HSE06 run on hexagonal lanthana, B_La (remark: this charge state isn't settled) finished: B–O nearest-neighbour bond length for charge 0 = 1.39 Å, B dopant offset from the lattice site at q = 0 = 1.36 Å, B–O nearest-neighbour bond length for charge -1 = 1.38 Å, B dopant offset from the lattice site at q = -1 = 1.32 Å, B–O nearest-neighbour bond length for charge -4 = 1.33 Å, B dopant offset from the lattice site at q = -4 = 1.71 Å
HSE06 run on B-Ta2O5 (C2/c), B on O's site, on the 8f site with 2 Ta neighbours at a mean 1.92 Å (remark: this charge state isn't settled) finished: B–O nearest-neighbour bond length for charge -2 = 1.44 Å, B dopant offset from the lattice site at q = -2 = 1.30 Å